Calculated properties

one-shot HSE06 on r²SCAN+rVV10 orbitals and geometries predicts that a slab model of the orthorhombic Pbcn HfO2 (111) surface (free-standing, 5 cation layers) (indexed on a 4.9 × 5.7 × 5.2 Å cell, with 2 × (O replaced by NH) on each face per 48 Å² cell) (remark: not checked against measurements) has an E_rel of the parent crystal (reference: bulk monoclinic P21/c) of 65.4 meV per cation.